Simulation summary

Crystal & Symmetry & Method & Remark & Result \\
\hline
LaHgSbO & P4/nmm & SCAN+rVV10 & - & volume 23 Å³/atom \\
Ge2C3 & Imma & GFN1-xTB (tight binding) & - & volume 12 Å³/atom \\
ordered Mg$_{0.2}$Cd$_{0.8}$Te & I$\bar{4}$m2, no. 119 & HSE06 & without LO-TO splitting & top zone-centre optical mode 268 1/cm \\
intermetallic LaY$_2$Cd & P4/mmm, no. 123 & r2SCAN & - & DOS near E$_F$ (about ±0.2 eV) 1.282 states/eV per atom; mean Fermi velocity ⟨v$_F$⟩ 2.651 10⁵ m/s; direction-averaged Drude plasma frequency 3.489 eV; ħω_p,ab 3.766 eV; c-axis Drude plasma frequency 2.856 eV; ρ$_{0λ}$ averaged over transport directions 14.81 10⁻¹⁶ Ω m² \\